With HSE06 on r2SCAN geometries, we obtain for an In atom (bonded to 5 O; to 6 O without the defect; 3.72 Å from the defect) at an O vacancy holding one H (charge +1; as H on metal; the missing O was bonded to 1 In, 2 Ga and 1 Zn; nearest metals Ga at 1.8 Å, Zn at 2.2 Å, In at 2.4 Å, Ga at 3.1 Å and Zn at 3.5 Å) in a-InGaZnO (In:Ga:Zn = 2:3:1) (remark: such values missed their lab check, which had only other elements; a learned potential made the glass; includes a lasting rearrangement of the glass) a ¹¹⁵In C_Q of 150 MHz.